First-principles data

We ran SevenNet-0 (machine-learned potential) on ZnRh₂Ir (I4̄m2) (remark: without LO-TO splitting) and found that its highest zone-center phonon is 197 cm-1. When Si₄CGe₃ (P3m1) is calculated with GFN1-xTB (tight binding) (remark: without LO-TO splitting), the highest zone-center phonon is 639 cm-1. When AgYSSe (R3m) is calculated with r2SCAN (remark: without LO-TO splitting), the highest zone-center phonon is 242 cm-1. When MgZrIrIn (F-43m) is calculated with LDA (remark: without LO-TO splitting), the highest zone-center phonon is 297 cm-1. We ran MACE-MPA-0 (machine-learned potential) on Zn₄VTi (P4/mmm) (remark: without LO-TO splitting) and found that its highest zone-center phonon is 218 cm-1. We ran r2SCAN on SnCd₂S₂Se (P3m1) (lattice fixed to that of Pb₂SnS₂Se) (remark: doubtful: a control may not isolate what it is meant to, or may not be quite as described; without LO-TO splitting) and found that its highest zone-center phonon is 234 cm-1. We ran r2SCAN on Ta4N3 (I4/mmm) (+0.8% uniaxial strain along [001]) (remark: without LO-TO splitting) and found that its highest zone-center phonon is 613 cm-1. When CrHf₅ (Cmmm) (lattice fixed to that of Ti₅Cr) is calculated with PET-OMat-S (machine-learned potential) (remark: without LO-TO splitting), the highest zone-center phonon is 259 cm-1.